{"formula": "ordered Si1.5Ge0.5C", "sg": "I-4m2, No. 119", "xc": "PBEsol", "lowest zone-centre optic mode frequency (negative when imaginary) [cm-1]": 121.7}